Computed values

With r2SCAN meta-GGA, we obtain for a neutral Nb-on-Cr antisite (site 2 of 2) in NbMoCr2N2 (P4mm) (24-atom cell, from the pure elements) a defect formation energy of 0.03 eV.

With r2SCAN meta-GGA, we obtain for Zr₂Se (P6₃/mmc) a density of states within about 0.2 eV of the Fermi level of 0.520 states/eV per atom.

Calculations on TaNb7N12 (Pm) with r²SCAN+SOC (remark: doubtful: it includes the strain energy of another functional's geometry) yield an energy of mixing from Ta2N3 and Nb2N3 in the Pnma structure of -1.190 meV/atom.

Calculations on a neutral nickel-site vacancy (site 1 of 2) in Fr₂Ni₃S₄ (Fmmm) (36-atom simulation cell, with respect to the elemental phases) with r²SCAN+rVV10 yield a defect formation energy of 2.34 eV.

Calculations on a tin substitutional on indium (site 3 of 3) in Ca₂In₈Ga (Cmmm) (1 out of 24) with DFT-LDA yield a density of states within about 0.4 eV of the Fermi level of 0.458 states/eV per atom.

Calculations on Mg₂Au₃Hg₄ (C2/m) with WC (remark: doubtful: it includes the strain energy of another functional's geometry) yield an energy of formation of -0.41 eV/atom.

Calculations on Hf₄Zr₃Ti₃Rh₂ (R3̄m) with SOGGA yield a density of states within about 0.4 eV of the Fermi level of 1.121 states/eV per atom.

Calculations on a neutral zinc-site vacancy in Rb₂Zn₂OS₂ (C2/m) (28-atom supercell) with r²SCAN+D3(BJ) yield a net spin moment of the cell of 1.96 μB and a largest spin moment on one atom of 0.715 μB.

With r²SCAN+D3(BJ), we obtain for Te2SeO7 (Pmn21) a calculated band gap of 3.66 eV.

With r2SCAN meta-GGA, we obtain for the LaPdGa (101̄0) surface (P6̄2m) (slab thickness = 18.6 Å) a mean distance to the nearest neighbour of 2.804 Å, a distance between the film's outermost nuclei of 17.57 Å and a shortest distance between two atoms of 2.648 Å.

Calculations on TiCuNi₄ (R3m) with GGA-PBEsol yield an energy of formation of -0.20 eV/atom.

With HSE06 hybrid DFT, we obtain for a (10-10) film of FePt2 (about 13 Å thick) a density of states within about 0.2 eV of the Fermi level of 0.405 states/eV per atom, a spin polarisation near the Fermi level of -44.69 % and a largest spin moment on one atom of 3.667 μB.

Calculations on the ScV₂Ga₄ (101) surface (I4/mmm) (slab thickness = 12.0 Å) with DFT-LDA (remark: doubtful: it includes the strain energy of another functional's geometry) yield a surface energy of 1.88 J/m2.

With vdW-DF-cx, we obtain for the V₄Mo₅ (100) surface (I4/mmm) (slab thickness = 9.1 Å) a calculated band gap of 0.00 eV.

With r2SCAN meta-GGA, we obtain for Ga₆N₅As (Cm) a lattice constant a of 17.36 Å, a lattice constant b of 3.301 Å and a lattice constant c of 5.410 Å.

Calculations on a neutral Al-on-In antisite in InAl3P2Sb2 (Cmm2) (32-atom cell, from the pure elements) with GGA-PBEsol yield a defect formation energy of -0.41 eV.

With r2SCAN meta-GGA, we obtain for the ordered ScTe₀.₅S₀.₅ (112̄0) surface (P6₃/mmc) (slab thickness = 9.5 Å) a density of states within about 0.4 eV of the Fermi level of 0.560 states/eV per atom.

With HSE06 hybrid DFT, we obtain for a neutral Sn vacancy in Sc5Ga2Sn (Fmmm) (32-atom cell) a density of states within about 0.4 eV of the Fermi level of 0.688 states/eV per atom.

Calculations on the BaNCOI (001) surface (Pnma) (slab thickness = 17.7 Å) with HSE12s yield a calculated smallest direct gap of 4.984 eV.

Calculations on Ta₈V₈Fe₅Co₃ (P422) with MACE-MPA-0 (machine-learned potential) yield an energy of formation of -0.08 eV/atom.

Calculations on a niobium substitutional on molybdenum (site 2 of 2) in TiMoC (R3m) (1 out of 8) with r2SCAN meta-GGA yield a substitution energy of -0.32 eV.

With HSE12s, we obtain for a neutral Se vacancy (site 4 of 4) in TiSnPt2Se8 (C2/m) (24-atom cell) a density of states within about 0.4 eV of the Fermi level of 0.170 states/eV per atom.

In experiments on bulk Cu2CdGeS4 (orthorhombic, Pmn21), the band gap is 2.05 eV. With DFT-LDA, we obtain for the stannite Cu₂CdGeS₄ (100) surface (slab thickness = 5.5 Å) a calculated band gap of 0.71 eV.

Calculations on the ScAgZn₂ (110) surface (F4̄3m) (slab thickness = 11.3 Å) with PET-OMat-S (machine-learned potential) yield a surface energy of 1.06 J/m2.